{"compound": "LiAlSi", "space_group": "F-43m", "system": "(311) surface, ending in half a plane of Li over Al, from the bulk band edges", "method": "r2SCAN", "electron affinity [eV]": 2.95}
{"compound": "Pb4AgO4Cl", "space_group": "P4/n, no. 85", "system": "(110) surface, top layer Pb, then O, from the bulk band edges", "method": "HSE06", "electron affinity [eV]": 2.15}
{"compound": "BiNiO3", "space_group": "P21/m", "system": "(110) surface, ending in O over O and 2 Ni, from the bulk band edges", "method": "HSE06", "electron affinity [eV]": 5.91}
{"compound": "CuZnO3H3Cl", "space_group": "P21/m, no. 11", "system": "(010) surface, top layer half a plane of H, then half a plane of O, half a plane of Cu, half a plane of O, half a plane of H and ZnOHCl, from the bulk band edges", "method": "r²SCAN+rVV10", "electron affinity [eV]": 4.44}
{"compound": "AlCuTeSe", "space_group": "I212121, no. 24", "system": "(110) surface, top layer CuAlTe2, then CuAlSe2, from the bulk band edges", "method": "r2SCAN", "electron affinity [eV]": 4.00}
{"compound": "Ni2MgO3", "space_group": "Immm, no. 71", "system": "(103) surface, top layer Ni2MgO3, then Ni2MgO3, from the bulk band edges", "method": "HSE06", "electron affinity [eV]": 0.83}
{"compound": "α-germanium(IV) nitride", "system": "(10-10) surface, top layer Ge, then Ge and 2 N, from the bulk band edges", "method": "HSE06", "electron affinity [eV]": 2.80}
{"compound": "Ta2O5", "space_group": "Pbam", "system": "(021) surface, ending in O over TaO, from the bulk band edges", "method": "HSE06", "electron affinity [eV]": 5.41, "measured": "Ta2O5 (phase not stated): electron affinity = 3.3 eV"}